According to GAM, a neutral Mg antisite on the Zr site in cubic MgZrCu4 (F-43m) (supercell size: 24 atoms, reference: pure elements) has an E_form of 0.23 eV.
At the DFT-PBEsol level, a neutral Zr-site vacancy in tetragonal YZrAs (I4/mmm) (supercell size: 30 atoms, reference: pure elements) shows an E_form of 0.91 eV.
According to DFT (LDA), a neutral vanadium antisite on the Mn site (8-fold site) in tetragonal Ti3VMn4 (P4/mmm) (supercell size: 32 atoms, reference: pure elements) (remark: doubtful: it includes the strain energy of another functional's geometry) has an E_form of 0.96 eV.
At the hybrid DFT (HSE06) level, a neutral Li-site vacancy in orthorhombic Li2ZnGeO4 (Pmn2_1) (supercell size: 32 atoms, reference: pure elements) (remark: doubtful: it includes the strain energy of another functional's geometry) shows an E_form of 6.26 eV.
According to BEEF-vdW, a neutral Cu interstitial in Ba4Au2AsP (P2/m) (32-atom cell, from the pure elements) (remark: doubtful: it includes the strain energy of another functional's geometry) has an E_form of 0.82 eV.
At the DFT (r2SCAN) level, a neutral vanadium-site vacancy in hexagonal V3Ag2SbS6 (P-62m) (supercell size: 36 atoms, reference: pure elements) shows an E_form of 4.97 eV.
At the r2SCAN+D3(BJ) level, a neutral Sn antisite on the S site (site 2 of 6) in monoclinic HfSnS3Te (Cm) (supercell size: 24 atoms, reference: pure elements) shows an E_form of 1.79 eV.
At the MACE-MPA-0 (machine-learned potential) level, a neutral Sn vacancy in SrSn2Te3 (P-3m1) (24-atom cell, from the pure elements) shows an E_form of 0.93 eV.
At the SevenNet-0 (machine-learned potential) level, a neutral Zn vacancy (6-fold site) in Ba2Zn3In2 (C2/m) (28-atom cell, from the pure elements) shows an E_form of 0.52 eV.
At the PET-OMat-S (machine-learned potential) level, a neutral Si-site vacancy (site 2 of 4) in tetragonal Ge3Si7 (I-4m2) (50-atom supercell, Si-rich conditions) shows an E_form of 3.58 eV.
According to DFT-PBEsol, a neutral Pt vacancy (site 3 of 4) in Hf2Pt9Bi (P4/mmm) (24-atom cell, from the pure elements) has an E_form of 2.18 eV.
At the optB88-vdW level, a neutral Ti-on-Zr antisite (site 1 of 2) in Zr4Ti3N7 (P-1) (28-atom cell, from the pure elements) (remark: doubtful: it includes the strain energy of another functional's geometry) shows an E_form of 0.08 eV.
At the DFT (r2SCAN) level, a neutral Hg-site vacancy (site 1 of 3) in trigonal Hg3Zn5S6Se2 (P3m1) (supercell size: 48 atoms, reference: pure elements) shows an E_form of 1.71 eV.
According to hybrid DFT (HSE06), a neutral Ag-site vacancy in hexagonal Pd6Ag2Ge (P-62m) (supercell size: 27 atoms, reference: pure elements) (remark: doubtful: it includes the strain energy of another functional's geometry) has an E_form of 1.34 eV.
According to r2SCAN+D3(BJ)-ATM, a neutral S-site vacancy (site 2 of 8) in trigonal Hf5S8Se2 (P3m1) (supercell size: 45 atoms, reference: pure elements) has an E_form of 4.52 eV.
At the DFT (r2SCAN) level, a neutral In antisite on the Al site (site 3 of 3) in trigonal In3Al3PSb5 (P3m1) (supercell size: 36 atoms, reference: pure elements) shows an E_form of 0.04 eV.
At the DFT (r2SCAN) level, a neutral B-site vacancy in cubic Mn2Rh6B (Fm-3m) (supercell size: 36 atoms, reference: pure elements) shows an E_form of 1.40 eV.
According to AM05, a neutral Cu-site vacancy in tetragonal BaCuN (P4_2/mmc) (supercell size: 24 atoms, reference: pure elements) (remark: doubtful: it includes the strain energy of another functional's geometry) has an E_form of 1.00 eV.
At the DFT-PBEsol level, a neutral Sc antisite on the Pd site (10-fold site) in hexagonal ScPdSn (P-62c) (supercell size: 36 atoms, reference: pure elements) (remark: doubtful) shows an E_form of 2.74 eV.
At the rVV10 level, a neutral Ga vacancy (next to 1 Ga, 2 S and 1 Se) in In2Ga2SSe3 (Pm) (32-atom cell, from the pure elements) (remark: doubtful) shows an E_form of 2.45 eV.
According to rVV10, neutral interstitial Ar in trigonal NbVI6 (P-31m) (supercell size: 24 atoms, reference: pure elements) (remark: doubtful) has an E_form of 1.74 eV.
According to DFT-PBEsol, a neutral S vacancy (site 1 of 4) in Cd8S4SeTe3 (P1) (32-atom cell, from the pure elements) has an E_form of 2.71 eV.
According to DFT (r2SCAN), neutral interstitial H in orthorhombic Sn2Ge3Si3 (Amm2) (supercell size: 32 atoms, reference: pure elements) has an E_form of 1.32 eV.
At the DFT (r2SCAN) level, a neutral vanadium antisite on the Fe site in tetragonal VFe2Pt9 (P4/mmm) (supercell size: 48 atoms, reference: pure elements) shows an E_form of -0.86 eV.
According to optPBE-vdW, a neutral Al vacancy (site 2 of 4) in WMoPtAl9 (P312) (36-atom cell, from the pure elements) has an E_form of 1.09 eV.
According to r2SCAN-L, a neutral Hf antisite on the vanadium site in rhombohedral Hf2V3Rh (R-3m) (supercell size: 24 atoms, reference: pure elements) (remark: doubtful: it includes the strain energy of another functional's geometry) has an E_form of 0.85 eV.
According to vdW-DF-C09, a neutral Sr-site vacancy in tetragonal Sr2MgRhO6 (I4/m) (supercell size: 30 atoms, reference: pure elements) (remark: not the ground state; doubtful: it includes the strain energy of another functional's geometry) has an E_form of 9.63 eV.
At the r2SCAN+SOC level, a neutral Si vacancy (next to 8 Mo and 2 P) in Mo10Si5P (C2) (32-atom cell, from the pure elements) shows an E_form of 1.32 eV.
According to SCAN, a neutral Cu antisite on the Mg site in cubic MgCuP (F-43m) (supercell size: 24 atoms, reference: pure elements) (remark: doubtful: it includes the strain energy of another functional's geometry) has an E_form of 1.40 eV.
According to BEEF-vdW, a neutral Zr vacancy (site 2 of 2) in Zr2TiMoC4 (R3m) (32-atom cell, from the pure elements) has an E_form of 7.14 eV.
At the DFT (r2SCAN) level, a neutral Te-site vacancy (next to 1 Ca, 3 Pb and 2 Sr) in monoclinic SrCaPb2Te4 (P2/m) (supercell size: 32 atoms, reference: pure elements) shows an E_form of 3.16 eV.
At the DFT (r2SCAN) level, a neutral Zn interstitial in tetragonal YRu2Zn2C (P4/mmm) (supercell size: 24 atoms, reference: pure elements) shows an E_form of 2.55 eV.